Simulation summary

We ran r2SCAN+rVV10 on a substrate-free HfO2 film 6 cation layers thick, cut parallel to the (001) plane of the monoclinic P21/c crystal (2 HCl adsorbed on each surface per 26 Å² cell) (remark: not checked against measurements; sensitive to the arrangement of H; the k-mesh can miss a band edge) and found that its E_vac − E_CBM(bulk) averaged over both faces is 4.40 eV. When an isolated slab with 8 metal-atom layers built from bulk ferroelectric Pca21 ZrO2 in the (101) orientation (polarization along c, 1 F⁻ adsorbed on the positive surface and 1 H⁺ on the negative surface per 37 Å² cell) is calculated with one-shot HSE06 on r2SCAN+rVV10 orbitals and geometries (remark: not checked against measurements; sensitive to the arrangement of H; the k-mesh can miss a band edge), the E_vac − E_CBM(bulk) at the positive polar face is 2.00 eV and the χ (bulk CBM, P⁻ surface) is 1.34 eV. We ran HSE06 on r2SCAN+rVV10 geometries on an isolated slab with 6 metal-atom layers built from bulk ferroelectric Pca21 Hf0.5Zr0.5O2 in the (010) orientation (polar c axis, alternating Hf and Zr planes, 1×2 supercell, clean surfaces) (remark: not checked against measurements; it may have no barrier to the lower form; only metastable; the k-mesh can miss a band edge) and found that its E_vac − E_CBM(bulk) averaged over both faces is 2.76 eV. When a substrate-free TiO2 film (tetragonal rutile, P42/mnm) with (001) orientation and 10 layers of cations (2×2 cell, with 2 × (O replaced by 2 F) on each face per 84 Å² cell) is calculated with r2SCAN+rVV10 (remark: not checked against measurements; the k-mesh can miss a band edge), the E_vac − E_CBM(bulk) averaged over both faces is 5.38 eV. We ran HSE06 on r2SCAN+rVV10 geometries on a substrate-free GeO2 film (tetragonal rutile, P42/mnm) with (110) orientation and 2 layers of cations (zero adsorbate coverage) (remark: not checked against measurements; the k-mesh can miss a band edge) and found that its E_vac − E_CBM(bulk) averaged over both faces is 5.45 eV. When a (10-10)-cut slab of B4 (wurtzite, P63mc) AlN with 8 cationic layers and vacuum on both sides (zero adsorbate coverage) is calculated with one-shot HSE06 on r2SCAN+rVV10 orbitals and geometries (remark: not checked against measurements; the k-mesh can miss a band edge), the E_vac − E_CBM(bulk) averaged over both faces is 1.22 eV. When a free-standing (-201) film of 6 cation layers cut from β (C2/m) Ga2O3 (indexed on a 12.2 × 3.0 × 5.8 Å cell, bare) is calculated with one-shot HSE06 on r2SCAN+rVV10 orbitals and geometries (remark: not checked against measurements; the k-mesh can miss a band edge), the E_vac − E_CBM(bulk) averaged over both faces is 5.05 eV.